As₄Si₂Sn (P-42m) was studied in HSE, where its theoretical energy band gap equals 0.31 eV. RbPaVO4 (Imma) was studied in HSE, where its theoretical energy band gap equals 2.65 eV. K₃O₈ReTe (R3m) was studied in HSE, where its theoretical energy band gap equals 4.82 eV. As₂InK₃O₈ (C2/m) was studied in HSE, where its theoretical energy band gap equals 4.62 eV. AcNaP₂S₆ (P-1) was studied in HSE, where its theoretical energy band gap equals 3.90 eV. Within HSE, Na₂(H₂SeO₃)(SeO₄)·H₂O (Cmc2₁) is found to have a theoretical energy band gap of 6.32 eV. Within r²SCAN, Al₃CaPd (I4mm) is found to have a theoretical energy band gap of 0.00 eV. MnCu4Zn15 (P4/mmm) was studied in r²SCAN, where its theoretical energy band gap equals 0.00 eV. Within r²SCAN, Ca₁₁Sr (P6/mmm) is found to have a theoretical energy band gap of 0.00 eV. Within HSE, Li₂Mn₃O₈Sb (C2/m) is found to have a theoretical energy band gap of 2.09 eV. Within HSE, K2Ni2NpS4 (C2/m) is found to have a theoretical energy band gap of 1.70 eV. BaEu₂O₁₀Si₃ (P2₁/m) was studied in HSE, where its theoretical energy band gap equals 3.38 eV.